Calculations on a Br atom (bonded to Ti, and to Ti of the surface; one of 4 alike) of intact adsorbed TiBr4 on clean TiN(100) (surface coverage 0.86 nm⁻²) with PBEsol ΔSCF on r2SCAN+rVV10 geometries (remark: not checked against measurements) yield a core-level Br 3d5/2 binding-energy shift (relative to Br bonded to Ti in gaseous TiBr4, after adding the adsorbate-free surface's work function) of -3.72 eV.